Computed values

We ran rev-vdW-DF2 on the band of the bend of SiH bonded to Cl and two Si (mixed with the wag of SiH2 bonded to two Si; the lower in wavenumber of 2 such; one mode per cell) at the reacting site before the step Cl* + H* → HCl(g) (with both atoms from the first of two neighbouring top atoms that aren't dimerised (SiH-Cl and SiH-H); each site atom also has an outer H) on Si(001)-(2×1) surface terminated with hydrogen except at the reaction site (slab model with a cell area of 2.4 nm²) and found that its harmonic wavenumber is 619 cm^-1.
When a defect pair of P on the Si site and S on the O site (P$_{\mathrm{Si}}$–S$_{\mathrm{O}}$) in α-quartz silica (charge -1, C1 symmetry, local vibrational mode: the 2nd highest of 2 found about its light atoms, mostly of atoms other than the defect's P, in a phonon gap) is calculated with HSE06 at r2SCAN's lattice (remark: its lab check passed, but had no case like this; further local modes may be missing), the harmonic wavenumber is 935 cm^-1.